Crystal	Symmetry	Functional	Result
KNbO2	P-62m	the study of doping limits (r2SCAN, against HSE06's band edges)	n-type pinning energy below the CBM 1.97 eV
GaN	P42/mnm	the study of doping limits (r2SCAN, against HSE06's band edges)	n-type pinning energy below the CBM -1.21 eV; VBM-referenced Fermi energy at the hole-doping limit 0.28 eV